Calculated properties

monoclinic Na₂Hg₂TeSe in C2/m, monoclinic was studied in DFT-HSE06 (remark: doubtful: it relaxed to a cell whose proportions differ from the given one's by over 8%), where its atomic volume equals 33.4 A^3/atom.

trigonal HfSn₂Te₆ in P3̄m1, trigonal was studied in DFT (LDA), where its electronic density of states near the Fermi level (within about 0.2 eV) equals 0.379 states/eV per atom.

tetragonal LaAgOSe in P4/nmm, tetragonal (-2% uniaxial strain along [001]) was studied in r2SCAN+D3(BJ)-ATM, where its ΔE vs. the undeformed cell equals 1.554 meV per atom and its applied uniaxial stress (σ > 0 for tension) equals -1.242 GPa.

orthorhombic La₂CuSi in Pmmm, orthorhombic (on the lattice of La2AgSi) was studied in WC, where its electronic density of states near the Fermi level (within about 0.2 eV) equals 0.825 states/eV per atom and its avg. Fermi velocity vF equals 3.136 10⁵ m/s.

rhombohedral BaPd in R3̄m, rhombohedral was studied in DFT-r2SCAN, where its formation energy equals -0.53 eV per atom.

orthorhombic TiInSi in Cmcm, orthorhombic was studied in DFT-r2SCAN, where its formation energy equals -0.27 eV per atom.

Mn2CoIn in F-43m (-0.5% biaxial strain in the (111) plane) was studied in optPBE-vdW (remark: not the ground state), where its atomic volume equals 14.6 A^3/atom.

tetragonal TiTaIn₂ in P4/mmm, tetragonal was studied in DFT-r2SCAN, where its electronic density of states near the Fermi level (within about 0.2 eV) equals 0.560 states/eV per atom.